orthorhombic HfCrCo (Amm2); DFT-HSE06; D(E) averaged from about 0.4 eV below to about 0.4 eV above EF: 0.601 states/eV per atom
ScHf2N3 (P-3m1), (10-10) surface, 11.0 Å film; PET-OMat-S (machine-learned potential); surface energy γ: 2.7 J m-2